r2SCAN+rVV10 predicts that the polar Pca2₁ phase of HfO2 with 3.12 cat.% Nb and N on 1.56% of anion sites (stress-free, one quasi-random Hf31NbO63N cell, single domain, axis 1 the long one and 3 along the polarization as counted from fluorite) (remark: not checked against measurements) has a piezoelectric constant d33 of -1.8 pm/V, a piezoelectric constant d31 of -3.0 pm/V, a piezoelectric constant d32 of -2.0 pm/V, a piezoelectric constant d15 of -2.8 pm/V, a piezoelectric constant d24 of 6.9 pm/V and a piezoelectric constant d33,f of a clamped film (along c) of -3.36 pm/V.

r2SCAN+rVV10 gives polar orthorhombic (Pca21) ZrO2 with Al on 6.25% of the cation sites and W on 3.12% of the cation sites (stress-free, one quasi-random Zr29Al2WO64 cell, single domain, axis 1 the long one and 3 along the polarization as counted from fluorite) (remark: not checked against measurements; uncertain, as one strain is very soft) a piezoelectric constant d33 of -3.8 pm/V, a piezoelectric constant d31 of -6.4 pm/V, a piezoelectric constant d32 of -3.6 pm/V, a piezoelectric constant d15 of -6.9 pm/V and a piezoelectric constant d24 of 12.6 pm/V.

PBEsol gives polar orthorhombic (Pca21) Hf0.5Zr0.5O2 with La on 6.25% of the cation sites, Ce on 3.12% of the cation sites and compensating vacancies on 1.56% of the O sites (stress-free, one quasi-random Zr15Hf14La2CeO63 cell, single domain, axis 1 the long one and 3 along the polarization as counted from fluorite) (remark: not checked against measurements) a piezoelectric constant d33 of -2.6 pm/V, a piezoelectric constant d31 of -1.5 pm/V, a piezoelectric constant d32 of -2.5 pm/V, a piezoelectric constant d15 of -2.6 pm/V, a piezoelectric constant d24 of 9.1 pm/V and a piezoelectric constant d33,f of a clamped film (along c) of -4.01 pm/V.

LDA gives scandium-doped wurtzite GaN (16.7% of cation sites) with dopants filling consecutive basal planes in turn (stress-free, Ga40Sc8N48 cell, single domain) (remark: the same calculation in r2SCAN+rVV10 missed its lab check) a piezoelectric constant d33 of 3.8 pm/V, a piezoelectric constant d31 of -1.8 pm/V, a piezoelectric constant d15 of -5.0 pm/V and a piezoelectric constant d33,f of a clamped film (along c) of 2.58 pm/V.

r2SCAN gives beryllium- and tin-codoped wurtzite GaN, with 8.33% and 8.33% of cation sites occupied, respectively (stress-free, one quasi-random Ga40Be4Sn4N48 cell, single domain) (remark: the same calculation in r2SCAN+rVV10 missed its lab check) a piezoelectric constant d33 of 2.7 pm/V, a piezoelectric constant d31 of -1.4 pm/V, a piezoelectric constant d15 of -2.9 pm/V and a piezoelectric constant d33,f of a clamped film (along c) of 1.98 pm/V.

LDA gives wurtzite AlN doped with 50% Ga on the cation sites (stress-free, one quasi-random Al24Ga24N48 cell, single domain) (remark: the same calculation in r2SCAN+rVV10 missed its lab check) a piezoelectric constant d33 of 3.8 pm/V, a piezoelectric constant d31 of -1.8 pm/V, a piezoelectric constant d15 of -3.5 pm/V and a piezoelectric constant d33,f of a clamped film (along c) of 2.87 pm/V.

r2SCAN gives titanium-doped wurtzite Al0.67Sc0.33N (18.8% of the cation sites) with 6.25% compensating cation vacancies (stress-free, one quasi-random Al20Sc16Ti9N48 cell, single domain) (remark: the same calculation in r2SCAN+rVV10 missed its lab check) a piezoelectric constant d33 of 202.6 pm/V, a piezoelectric constant d31 of -64.7 pm/V, a piezoelectric constant d15 of -0.4 pm/V and a piezoelectric constant d33,f of a clamped film (along c) of 48.45 pm/V.

LDA predicts that Pca2₁ HfO2 with an uncompensated oxygen-vacancy concentration of 6.25% of the O sublattice (stress-free, Hf32O60 cell, single domain, axis 1 the long one and 3 along the polarization as counted from fluorite) (remark: not checked against measurements) has a piezoelectric constant d33 of -6.4 pm/V, a piezoelectric constant d31 of -0.2 pm/V, a piezoelectric constant d32 of -1.8 pm/V, a piezoelectric constant d15 of -0.6 pm/V, a piezoelectric constant d24 of 8.2 pm/V and a piezoelectric constant d33,f of a clamped film (along c) of -7.14 pm/V.

r2SCAN+rVV10 gives magnesium- and hafnium-codoped wurtzite AlN, with 8.33% and 8.33% of cation sites occupied, respectively (stress-free, one quasi-random Al40Mg4Hf4N48 cell, single domain) (remark: this method missed its lab check) a piezoelectric constant d33 of 8.9 pm/V, a piezoelectric constant d31 of -3.4 pm/V, a piezoelectric constant d15 of -2.8 pm/V and a piezoelectric constant d33,f of a clamped film (along c) of 6.26 pm/V.

r2SCAN+rVV10 predicts that beryllium- and tin-codoped wurtzite GaN, with 12.5% and 12.5% of cation sites occupied, respectively (stress-free, one quasi-random Ga36Be6Sn6N48 cell, single domain) (remark: this method missed its lab check) has a piezoelectric constant d33 of 3.3 pm/V, a piezoelectric constant d31 of -1.6 pm/V, a piezoelectric constant d15 of -3.2 pm/V and a piezoelectric constant d33,f of a clamped film (along c) of 2.45 pm/V.

PBEsol predicts that Pca2₁ HfO2 with an uncompensated oxygen-vacancy concentration of 4.69% of the O sublattice (stress-free, Hf32O61 cell, single domain, axis 1 the long one and 3 along the polarization as counted from fluorite) (remark: not checked against measurements) has a piezoelectric constant d33 of -4.0 pm/V, a piezoelectric constant d31 of -1.6 pm/V, a piezoelectric constant d32 of -1.8 pm/V, a piezoelectric constant d15 of -1.6 pm/V, a piezoelectric constant d24 of 8.0 pm/V and a piezoelectric constant d33,f of a clamped film (along c) of -5.16 pm/V.

LDA gives wurtzite Al0.75Sc0.25N with 12.5% Be on the cation sublattice compensated by V_N on 4.17% of N sites (stress-free, one quasi-random Al30Sc12Be6N46 cell, single domain) (remark: the same calculation in r2SCAN+rVV10 missed its lab check; functionals disagree widely) a piezoelectric constant d33 of 27.5 pm/V and a piezoelectric constant d33,f of a clamped film (along c) of 14.32 pm/V.

HSE06 predicts that Pca2₁ Hf0.75Zr0.25O2 with an uncompensated oxygen-vacancy concentration of 1.56% of the O sublattice (stress-free, one quasi-random Hf24Zr8O63 cell, single domain, axis 1 the long one and 3 along the polarization as counted from fluorite) (remark: not checked against measurements) has a piezoelectric constant d33 of -2.2 pm/V, a piezoelectric constant d31 of -3.5 pm/V, a piezoelectric constant d32 of -1.7 pm/V, a piezoelectric constant d15 of -3.2 pm/V, a piezoelectric constant d24 of 5.8 pm/V and a piezoelectric constant d33,f of a clamped film (along c) of -3.66 pm/V.

r2SCAN+rVV10 gives wurtzite Al0.75Sc0.25N with Be on 18.8% of the cation sites and compensating vacancies on 6.25% of the N sites (stress-free, one quasi-random Al27Sc12Be9N45 cell, single domain) (remark: this method missed its lab check) a piezoelectric constant d33 of 27.6 pm/V, a piezoelectric constant d31 of -9.9 pm/V, a piezoelectric constant d15 of -1.1 pm/V and a piezoelectric constant d33,f of a clamped film (along c) of 14.27 pm/V.

PBEsol gives polar orthorhombic (Pca21) HfO2 with Y on 3.12% of the cation sites and Nb on 3.12% of the cation sites (stress-free, one quasi-random Hf30YNbO64 cell, single domain, axis 1 the long one and 3 along the polarization as counted from fluorite) (remark: not checked against measurements) a piezoelectric constant d33 of -2.0 pm/V, a piezoelectric constant d31 of -3.0 pm/V, a piezoelectric constant d32 of -1.9 pm/V, a piezoelectric constant d15 of -2.6 pm/V, a piezoelectric constant d24 of 7.9 pm/V and a piezoelectric constant d33,f of a clamped film (along c) of -3.55 pm/V.

PBEsol predicts that zinc- and niobium-codoped wurtzite GaN, with 33.3% and 16.7% of cation sites occupied, respectively (stress-free, one quasi-random Ga24Zn16Nb8N48 cell, single domain) (remark: the same calculation in r2SCAN+rVV10 missed its lab check) has a piezoelectric constant d33 of 9.2 pm/V, a piezoelectric constant d31 of -3.5 pm/V, a piezoelectric constant d15 of -2.5 pm/V and a piezoelectric constant d33,f of a clamped film (along c) of 6.20 pm/V.

HSE06 gives wurtzite AlN with Gd on 8.33% of the cation sites (stress-free, one quasi-random Al44Gd4N48 cell, single domain) (remark: the same calculation in r2SCAN+rVV10 missed its lab check) a piezoelectric constant d33 of 7.0 pm/V, a piezoelectric constant d31 of -2.9 pm/V, a piezoelectric constant d15 of -3.2 pm/V and a piezoelectric constant d33,f of a clamped film (along c) of 4.95 pm/V.

r2SCAN+rVV10 gives polar orthorhombic (Pca21) HfO2 with In on 6.25% of the cation sites and Nb on 6.25% of the cation sites (stress-free, one quasi-random Hf28In2Nb2O64 cell, single domain, axis 1 the long one and 3 along the polarization as counted from fluorite) (remark: not checked against measurements) a piezoelectric constant d33 of -2.0 pm/V, a piezoelectric constant d31 of -3.6 pm/V, a piezoelectric constant d32 of -1.6 pm/V, a piezoelectric constant d15 of -2.9 pm/V, a piezoelectric constant d24 of 6.9 pm/V and a piezoelectric constant d33,f of a clamped film (along c) of -3.62 pm/V.

PBEsol predicts that magnesium- and titanium-codoped wurtzite Al0.75Sc0.25N, with 8.33% and 8.33% of cation sites occupied, respectively (stress-free, one quasi-random Al28Sc12Ti4Mg4N48 cell, single domain) (remark: the same calculation in r2SCAN+rVV10 missed its lab check) has a piezoelectric constant d33 of 34.9 pm/V, a piezoelectric constant d31 of -12.2 pm/V, a piezoelectric constant d15 of -2.4 pm/V and a piezoelectric constant d33,f of a clamped film (along c) of 16.30 pm/V.

r2SCAN predicts that wurtzite Al0.67Sc0.33N with Si on 2.08% of the cation sites and C on 2.08% of the anion sites (stress-free, one quasi-random Al31Sc16SiCN47 cell, single domain) (remark: the same calculation in r2SCAN+rVV10 missed its lab check) has a piezoelectric constant d33 of 20.5 pm/V, a piezoelectric constant d31 of -7.4 pm/V, a piezoelectric constant d15 of -2.2 pm/V and a piezoelectric constant d33,f of a clamped film (along c) of 11.43 pm/V.

r2SCAN gives Hf0.5Zr0.5O2 (polar orthorhombic Pca2₁) doped with Bi on 18.8% of the cation sublattice and charge-balanced by vacancies on 4.69% of O sites (stress-free, one quasi-random Hf13Zr13Bi6O61 cell, single domain, axis 1 the long one and 3 along the polarization as counted from fluorite) (remark: not checked against measurements; uncertain, as one strain is very soft) a piezoelectric constant d33 of 4.8 pm/V, a piezoelectric constant d31 of 2.2 pm/V, a piezoelectric constant d32 of -11.9 pm/V, a piezoelectric constant d15 of -0.9 pm/V and a piezoelectric constant d24 of 8.9 pm/V.

PBEsol predicts that polar orthorhombic (Pca21) HfO2 with Be on 6.25% of the cation sites and compensating vacancies on 3.12% of the O sites (stress-free, one quasi-random Hf30Be2O62 cell, single domain, axis 1 the long one and 3 along the polarization as counted from fluorite) (remark: not checked against measurements) has a piezoelectric constant d33 of -1.6 pm/V, a piezoelectric constant d31 of -2.8 pm/V, a piezoelectric constant d32 of -1.7 pm/V, a piezoelectric constant d15 of -0.3 pm/V, a piezoelectric constant d24 of 10.2 pm/V and a piezoelectric constant d33,f of a clamped film (along c) of -2.96 pm/V.

PBEsol predicts that magnesium- and zirconium-codoped wurtzite AlN, with 8.33% and 8.33% of cation sites occupied, respectively (stress-free, one quasi-random Al40Mg4Zr4N48 cell, single domain) (remark: the same calculation in r2SCAN+rVV10 missed its lab check) has a piezoelectric constant d33 of 10.7 pm/V, a piezoelectric constant d31 of -4.1 pm/V, a piezoelectric constant d15 of -3.5 pm/V and a piezoelectric constant d33,f of a clamped film (along c) of 7.27 pm/V.

r2SCAN+rVV10 predicts that ZrO2 (polar orthorhombic Pca2₁) doped with Cd on 3.12% of the cation sublattice and charge-balanced by vacancies on 1.56% of O sites (stress-free, one quasi-random Zr31CdO63 cell, single domain, axis 1 the long one and 3 along the polarization as counted from fluorite) (remark: not checked against measurements) has a piezoelectric constant d33 of -2.2 pm/V, a piezoelectric constant d31 of -1.8 pm/V, a piezoelectric constant d32 of -3.6 pm/V, a piezoelectric constant d15 of -2.4 pm/V, a piezoelectric constant d24 of 8.4 pm/V and a piezoelectric constant d33,f of a clamped film (along c) of -3.96 pm/V.

PBEsol predicts that wurtzite Al0.75Sc0.25N with Mg on 2.08% of the cation sites and Si on 2.08% of the cation sites (stress-free, one quasi-random Al34Sc12SiMgN48 cell, single domain) (remark: the same calculation in r2SCAN+rVV10 missed its lab check) has a piezoelectric constant d33 of 17.2 pm/V, a piezoelectric constant d31 of -6.4 pm/V, a piezoelectric constant d15 of -3.1 pm/V and a piezoelectric constant d33,f of a clamped film (along c) of 10.05 pm/V.

r2SCAN predicts that ZrO2 (polar orthorhombic Pca2₁) doped with Mg on 3.12% of the cation sublattice and charge-balanced by vacancies on 1.56% of O sites (stress-free, one quasi-random Zr31MgO63 cell, single domain, axis 1 the long one and 3 along the polarization as counted from fluorite) (remark: not checked against measurements) has a piezoelectric constant d33 of -1.5 pm/V, a piezoelectric constant d31 of -3.8 pm/V, a piezoelectric constant d32 of -3.2 pm/V, a piezoelectric constant d15 of -4.0 pm/V, a piezoelectric constant d24 of 8.9 pm/V and a piezoelectric constant d33,f of a clamped film (along c) of -3.51 pm/V.

PBEsol gives the polar Pca2₁ phase of HfO2 with 6.25 cat.% La and F on 3.12% of anion sites (stress-free, one quasi-random Hf30La2O62F2 cell, single domain, axis 1 the long one and 3 along the polarization as counted from fluorite) (remark: not checked against measurements) a piezoelectric constant d33 of -2.2 pm/V, a piezoelectric constant d31 of -3.4 pm/V, a piezoelectric constant d32 of -1.2 pm/V, a piezoelectric constant d15 of -3.1 pm/V, a piezoelectric constant d24 of 8.6 pm/V and a piezoelectric constant d33,f of a clamped film (along c) of -3.71 pm/V.

HSE06 gives hafnium-doped wurtzite AlN (18.8% of the cation sites) with 6.25% compensating cation vacancies (stress-free, one quasi-random Al36Hf9N48 cell, single domain) (remark: the same calculation in r2SCAN+rVV10 missed its lab check) a piezoelectric constant d33 of 18.3 pm/V, a piezoelectric constant d31 of -5.5 pm/V, a piezoelectric constant d15 of -3.1 pm/V and a piezoelectric constant d33,f of a clamped film (along c) of 12.95 pm/V.

r2SCAN+rVV10 predicts that wurtzite GaN with Mg on 16.7% of the cation sites and Hf on 16.7% of the cation sites (stress-free, one quasi-random Ga32Mg8Hf8N48 cell, single domain) (remark: this method missed its lab check) has a piezoelectric constant d33 of 10.1 pm/V, a piezoelectric constant d31 of -3.9 pm/V, a piezoelectric constant d15 of -3.5 pm/V and a piezoelectric constant d33,f of a clamped film (along c) of 6.58 pm/V.

HSE06 gives wurtzite Al0.83Sc0.17N with Gd on 2.08% of the cation sites (stress-free, one quasi-random Al39Sc8GdN48 cell, single domain) (remark: the same calculation in r2SCAN+rVV10 missed its lab check) a piezoelectric constant d33 of 10.7 pm/V, a piezoelectric constant d31 of -4.2 pm/V, a piezoelectric constant d15 of -3.0 pm/V and a piezoelectric constant d33,f of a clamped film (along c) of 6.99 pm/V.

HSE06 gives wurtzite AlN with In on 8.33% of the cation sites and La on 8.33% of the cation sites (stress-free, one quasi-random Al40In4La4N48 cell, single domain) (remark: the same calculation in r2SCAN+rVV10 missed its lab check) a piezoelectric constant d33 of 6.3 pm/V, a piezoelectric constant d31 of -2.7 pm/V, a piezoelectric constant d15 of -5.1 pm/V and a piezoelectric constant d33,f of a clamped film (along c) of 4.47 pm/V.

HSE06 predicts that wurtzite AlN doped with 16.7% Ga on the cation sites (stress-free, one quasi-random Al40Ga8N48 cell, single domain) (remark: the same calculation in r2SCAN+rVV10 missed its lab check) has a piezoelectric constant d33 of 4.5 pm/V, a piezoelectric constant d31 of -1.9 pm/V, a piezoelectric constant d15 of -2.8 pm/V and a piezoelectric constant d33,f of a clamped film (along c) of 3.47 pm/V.